Calculated properties

Within SevenNet-l3i5 (machine-learned potential), Ge5SnS5Te in P3m1 is found to have a lowest q = 0 optical phonon frequency ν_opt (minus sign if imaginary) of 10.95 cm-1.
Within DFT (PBEsol), BaSrCo2Rh4In8 in P2/m is found to have a lowest q = 0 optical phonon frequency ν_opt (minus sign if imaginary) of 56.23 cm-1.
magnesium mercury sulfide (Mg3HgS4) in P-43m was studied in DFT (PBEsol), where its lowest q = 0 optical phonon frequency ν_opt (minus sign if imaginary) equals 54.86 cm-1.
Within PET-OMat-S (machine-learned potential), Cu4In3Sn3 intermetallic in P3m1 is found to have a lowest q = 0 optical phonon frequency ν_opt (minus sign if imaginary) of 44.96 cm-1.